Simulation summary

When K₂HgSnTe₄ in I4̄2m, no. 121 is calculated with r2SCAN+rVV10, the ΔE vs. competing phases is -24 meV atom⁻¹.

We ran DFT-r2SCAN on KP₄N₇ in Pnma, no. 62 and found that its ΔE vs. competing phases is -33 meV atom⁻¹.

When zinc cyanamide (ZnCN₂) in I4̄m2, no. 119 is calculated with r2SCAN+D4, the ΔE vs. competing phases is -121 meV atom⁻¹.

When LuCuSi in P63/mmc is calculated with DFT-r2SCAN, the ΔE vs. competing phases is -47 meV atom⁻¹.

We ran DFT-r2SCAN on Ba₂ZnO₂I₂ in C2/m, no. 12 and found that its ΔE vs. competing phases is 28 meV atom⁻¹.

We ran r2SCAN+rVV10 on Sn9Si16O30S20 in C2 and found that its ΔE vs. competing phases is 50 meV atom⁻¹.

We ran DFT-r2SCAN on spinel cadmium aluminate and found that its ΔE vs. competing phases is 28 meV atom⁻¹.

We ran DFT-r2SCAN on MgAl2GeO6 in R3 and found that its ΔE vs. competing phases is 31 meV atom⁻¹.

When Na₂CuAuBr₆ in P1, no. 1 is calculated with r2SCAN+rVV10, the ΔE vs. competing phases is 79 meV atom⁻¹ and the energy of cohesion is 2.72 eV per atom.

When Ti₂TaCo₂Si₃ in Cmcm, no. 63 is calculated with DFT-PBE, the ΔE vs. competing phases is 24 meV atom⁻¹.

When TiMo₄B₁₅ in R3m, no. 160 is calculated with DFT-PBE, the ΔE vs. competing phases is 64 meV atom⁻¹ and the energy of cohesion is 6.58 eV per atom.

We ran DFT-r2SCAN on Ti₃Ru₃Ge₂Si in P6̄2m, no. 189 and found that its ΔE vs. competing phases is 30 meV atom⁻¹ and its Fermi-level density of states is 0.63 per eV per atom.

When Ti7Ru2B2 in Cmmm is calculated with DFT-r2SCAN, the ΔE vs. competing phases is 33 meV atom⁻¹.

We ran DFT-r2SCAN on TaO2 in P21/c and found that its ΔE vs. competing phases is 80 meV atom⁻¹ and its energy of cohesion is 7.32 eV per atom.

When La2ZnO2Cl4 in P-4m2 is calculated with r2SCAN+rVV10, the ΔE vs. competing phases is 42 meV atom⁻¹.

When Cs₃P₇ in Cm, no. 8 is calculated with r2SCAN+rVV10, the ΔE vs. competing phases is 42 meV atom⁻¹.

We ran DFT-HSE06 on LiLuW2O8 in P2/c and found that its ΔE vs. competing phases is 33 meV atom⁻¹.

When K₂FeIO₆ in R3̄m, no. 166 is calculated with DFT-r2SCAN, the ΔE vs. competing phases is 33 meV atom⁻¹.

When Al2Si4O11 in P1 is calculated with DFT-r2SCAN, the ΔE vs. competing phases is 26 meV atom⁻¹.

When CrVO(PO₄) in C2/c, no. 15 is calculated with r2SCAN+U, the ΔE vs. competing phases is -7 meV atom⁻¹.

We ran r2SCAN+rVV10 on RbK₂As₇ in P1̄, no. 2 and found that its ΔE vs. competing phases is 8 meV atom⁻¹.

We ran r2SCAN+rVV10 on Nb₂Br₇F₃ in C2, no. 5 and found that its ΔE vs. competing phases is 12 meV atom⁻¹.

When CoFe₂TcO₆ in R3, no. 146 is calculated with r2SCAN+U, the ΔE vs. competing phases is 22 meV atom⁻¹.

When Rb₆(O₂)Br₄ in C2/c, no. 15 is calculated with r2SCAN+rVV10, the ΔE vs. competing phases is 14 meV atom⁻¹.